First-principles data

Calculations on aluminum substituting for gallium near the interface of amorphous SiO2 on amorphous InGaZnO4, model 2 (4.1 Å into the amorphous InGaZnO4 from interface 1) with HSE (remark: one site in one model; shallow levels aren't counted) yield an only stable charge state within the gap of amorphous InGaZnO4 of 0.00 e.